Sn3GeO8 (space group C2/m), -1.5% uniaxial strain along [100]
functional: PBE
effective mass of electrons: 0.17 m₀

SnGeSi2O8 (space group P3m1)
functional: revTPSS
effective mass of electrons: 0.58 m₀

ZrPbGeSiO8 (space group P2)
functional: PBE
effective mass of electrons: 0.33 m₀

zirconium oxide (space group Pbcn), +2.25% shear deformation between [100] and [001]
functional: PBEsol
effective mass of electrons: 1.02 m₀

cubic barium difluoride
functional: rev-vdW-DF2
effective mass of electrons: 0.49 m₀

Al4P3As (space group Cm)
functional: PBEsol
remark: doubtful
effective mass of electrons: 0.31 m₀

lead tin titanium oxide Pb2SnTiO6 (space group P4mm), -1.2% axial strain in the [110] direction
functional: PBE
effective mass of electrons: 0.54 m₀

Sb2Se2Te, sheet, -1.6% biaxial strain in its plane
functional: PBE+D3(BJ)
effective mass of electrons: 0.13 m₀